Computed values

When monoclinic WTeS in Cm is calculated with GGA-PBE (remark: doubtful: it includes the strain energy of another functional's geometry), the formation energy referenced to the R3m phases of WS2 and WTe2 is 16.30 meV per atom.